Task: estimate the G₀W₀@r2SCAN result for Sc₅SbTe₄ in I4/m.
Answer: hot-electron lifetime at 2 eV (G0W0) 1.3 fs, G0W0 electron inelastic scattering length at 2 eV 0.46 nm, G0W0 electron inelastic scattering length at 5 eV 0.6 nm, G0W0 hole lifetime at 2 eV 9.6 fs and hole IMFP at 2 eV (G0W0) 3.9 nm

Q: What does G₀W₀@r2SCAN give for Al₄Ag₈Ba in I4/mmm?
A: The hot-electron lifetime at 2 eV (G0W0) is 10.0 fs, the G0W0 electron inelastic scattering length at 2 eV is 7.2 nm, the G0W0 electron inelastic scattering length at 5 eV is 1.9 nm, the G0W0 hole lifetime at 2 eV is 6.7 fs and the hole IMFP at 2 eV (G0W0) is 5.0 nm.

Q: What does G₀W₀@r2SCAN give for VMgB₄ in P6/mmm (start: r²SCAN)?
A: The hot-electron lifetime at 2 eV (G0W0) is 3.6 fs, the G0W0 electron inelastic scattering length at 2 eV is 1.5 nm, the G0W0 hole lifetime at 2 eV is 7.9 fs, the hole IMFP at 2 eV (G0W0) is 4.3 nm and the G0W0 electron inelastic scattering length at 5 eV is 1.0 nm.

Q: What does G₀W₀@r2SCAN give for Y₅AsS₄ in Immm?
A: The hot-electron lifetime at 2 eV (G0W0) is 5.6 fs, the G0W0 electron inelastic scattering length at 2 eV is 3.6 nm, the G0W0 electron inelastic scattering length at 5 eV is 0.8 nm, the G0W0 hole lifetime at 2 eV is 5.2 fs and the hole IMFP at 2 eV (G0W0) is 2.63 nm.

Task: estimate the G₀W₀@r2SCAN result for InAg₂Ca in Fm3̄m.
Answer: hot-electron lifetime at 2 eV (G0W0) 10.2 fs, G0W0 electron inelastic scattering length at 2 eV 9.7 nm, G0W0 electron inelastic scattering length at 5 eV 1.06 nm, G0W0 hole lifetime at 2 eV 5.8 fs and hole IMFP at 2 eV (G0W0) 5.2 nm

Q: What does G₀W₀@r2SCAN give for Mn5Si3-type Y₅Si₃?
A: The hot-electron lifetime at 2 eV (G0W0) is 4.3 fs, the G0W0 electron inelastic scattering length at 2 eV is 1.1 nm, the G0W0 electron inelastic scattering length at 5 eV is 0.3 nm, the G0W0 hole lifetime at 2 eV is 4.7 fs and the hole IMFP at 2 eV (G0W0) is 1.0 nm.

Q: What does G₀W₀@r2SCAN give for Cr₅Si in Cmmm?
A: The hot-electron lifetime at 2 eV (G0W0) is 3.6 fs, the G0W0 electron inelastic scattering length at 2 eV is 0.54 nm, the G0W0 electron inelastic scattering length at 5 eV is 0.7 nm, the G0W0 hole lifetime at 2 eV is 8.3 fs and the hole IMFP at 2 eV (G0W0) is 1.3 nm.

Q: What does G₀W₀@r2SCAN give for PdRuZr₄ in P4/mmm?
A: The hot-electron lifetime at 2 eV (G0W0) is 6.5 fs, the G0W0 electron inelastic scattering length at 2 eV is 1.9 nm, the G0W0 electron inelastic scattering length at 5 eV is 0.5 nm, the G0W0 hole lifetime at 2 eV is 5.2 fs and the hole IMFP at 2 eV (G0W0) is 1.5 nm.

Q: What does G₀W₀@r2SCAN give for Li2In2Sn in P-3m1?
A: The hot-electron lifetime at 2 eV (G0W0) is 8.9 fs, the G0W0 electron inelastic scattering length at 2 eV is 11.3 nm, the G0W0 electron inelastic scattering length at 5 eV is 2.42 nm, the G0W0 hole lifetime at 2 eV is 6.4 fs and the hole IMFP at 2 eV (G0W0) is 5.9 nm.

Task: estimate the G₀W₀@r2SCAN result for Pd4Se in P-421c.
Answer: hot-electron lifetime at 2 eV (G0W0) 8.0 fs, G0W0 electron inelastic scattering length at 2 eV 3.9 nm, G0W0 electron inelastic scattering length at 5 eV 1.2 nm, G0W0 hole lifetime at 2 eV 2.7 fs and hole IMFP at 2 eV (G0W0) 0.3 nm

Task: estimate the G₀W₀@r2SCAN result for InHf₂N in P6₃/mmc.
Answer: hot-electron lifetime at 2 eV (G0W0) 8.7 fs, G0W0 electron inelastic scattering length at 2 eV 3.6 nm, G0W0 electron inelastic scattering length at 5 eV 0.7 nm, G0W0 hole lifetime at 2 eV 8.3 fs and hole IMFP at 2 eV (G0W0) 3.1 nm

Q: What does G₀W₀@r2SCAN give for ordered Sr₀.₅Ca₀.₅Si₂ in P3̄m1?
A: The hot-electron lifetime at 2 eV (G0W0) is 8.8 fs, the G0W0 electron inelastic scattering length at 2 eV is 4.2 nm, the G0W0 electron inelastic scattering length at 5 eV is 1.1 nm, the G0W0 hole lifetime at 2 eV is 6.7 fs and the hole IMFP at 2 eV (G0W0) is 3.7 nm.

Task: estimate the G₀W₀@r2SCAN result for PbInRh₃S₂ in R3̄m.
Answer: hot-electron lifetime at 2 eV (G0W0) 7.8 fs, G0W0 electron inelastic scattering length at 2 eV 4.9 nm, G0W0 electron inelastic scattering length at 5 eV 1.1 nm, G0W0 hole lifetime at 2 eV 6.1 fs and hole IMFP at 2 eV (G0W0) 1.21 nm

Task: estimate the G₀W₀@r2SCAN result for Mg3Zr3N in Fd-3m.
Answer: hot-electron lifetime at 2 eV (G0W0) 5.1 fs, G0W0 electron inelastic scattering length at 2 eV 1.1 nm, G0W0 electron inelastic scattering length at 5 eV 0.2 nm, G0W0 hole lifetime at 2 eV 2.5 fs and hole IMFP at 2 eV (G0W0) 0.6 nm

Task: estimate the G₀W₀@r2SCAN result for SnCu₂Y₂ in P4/mbm (start: r²SCAN).
Answer: hot-electron lifetime at 2 eV (G0W0) 5.8 fs, G0W0 electron inelastic scattering length at 2 eV 1.57 nm, G0W0 hole lifetime at 2 eV 5.5 fs, hole IMFP at 2 eV (G0W0) 2.6 nm and G0W0 electron inelastic scattering length at 5 eV 0.4 nm

Q: What does G₀W₀@r2SCAN give for GaSn2Bi in I-42d?
A: The hot-electron lifetime at 2 eV (G0W0) is 14.7 fs, the G0W0 electron inelastic scattering length at 2 eV is 7.5 nm, the G0W0 electron inelastic scattering length at 5 eV is 1.4 nm, the G0W0 hole lifetime at 2 eV is 13.0 fs and the hole IMFP at 2 eV (G0W0) is 5.9 nm.

Q: What does G₀W₀@r2SCAN give for AgAsSe₂ in R3̄m?
A: The hot-electron lifetime at 2 eV (G0W0) is 21.6 fs, the G0W0 electron inelastic scattering length at 2 eV is 15.1 nm, the G0W0 electron inelastic scattering length at 5 eV is 2.2 nm, the G0W0 hole lifetime at 2 eV is 18.8 fs and the hole IMFP at 2 eV (G0W0) is 14.2 nm.

Q: What does G₀W₀@r2SCAN give for Ti2AlGe3 in Amm2?
A: The hot-electron lifetime at 2 eV (G0W0) is 7.8 fs, the G0W0 electron inelastic scattering length at 2 eV is 1.7 nm, the G0W0 electron inelastic scattering length at 5 eV is 0.82 nm, the G0W0 hole lifetime at 2 eV is 8.1 fs and the hole IMFP at 2 eV (G0W0) is 4.2 nm.

Q: What does G₀W₀@r2SCAN give for Ca3Hg in Pnma?
A: The hot-electron lifetime at 2 eV (G0W0) is 3.4 fs, the G0W0 electron inelastic scattering length at 2 eV is 0.5 nm, the G0W0 electron inelastic scattering length at 5 eV is 0.1 nm, the G0W0 hole lifetime at 2 eV is 1.7 fs and the hole IMFP at 2 eV (G0W0) is 0.5 nm.

Task: estimate the G₀W₀@r2SCAN result for LiAu3 in Pm-3m.
Answer: hot-electron lifetime at 2 eV (G0W0) 11.9 fs, G0W0 electron inelastic scattering length at 2 eV 17.3 nm, G0W0 electron inelastic scattering length at 5 eV 3.7 nm, G0W0 hole lifetime at 2 eV 21.6 fs and hole IMFP at 2 eV (G0W0) 9.0 nm

Q: What does G₀W₀@r2SCAN give for Pd₃Ti₂ in Cmcm?
A: The hot-electron lifetime at 2 eV (G0W0) is 2.24 fs, the G0W0 electron inelastic scattering length at 2 eV is 0.4 nm, the G0W0 electron inelastic scattering length at 5 eV is 0.8 nm, the G0W0 hole lifetime at 2 eV is 8.3 fs and the hole IMFP at 2 eV (G0W0) is 1.8 nm.

Q: What does G₀W₀@r2SCAN give for Ga₈CoSc₂ in P4/mmm?
A: The hot-electron lifetime at 2 eV (G0W0) is 12.1 fs, the G0W0 electron inelastic scattering length at 2 eV is 4.4 nm, the G0W0 electron inelastic scattering length at 5 eV is 1.0 nm, the G0W0 hole lifetime at 2 eV is 6.7 fs and the hole IMFP at 2 eV (G0W0) is 2.5 nm.

Task: estimate the G₀W₀@r2SCAN result for Pt₅Se₄ in I4/m.
Answer: hot-electron lifetime at 2 eV (G0W0) 5.3 fs, G0W0 electron inelastic scattering length at 2 eV 1.6 nm, G0W0 electron inelastic scattering length at 5 eV 1.3 nm, G0W0 hole lifetime at 2 eV 5.0 fs and hole IMFP at 2 eV (G0W0) 0.8 nm

Task: estimate the G₀W₀@r2SCAN result for GaMg₄Li₃ in R3̄m.
Answer: hot-electron lifetime at 2 eV (G0W0) 7.3 fs, G0W0 electron inelastic scattering length at 2 eV 6.7 nm, G0W0 electron inelastic scattering length at 5 eV 1.6 nm, G0W0 hole lifetime at 2 eV 5.4 fs and hole IMFP at 2 eV (G0W0) 3.8 nm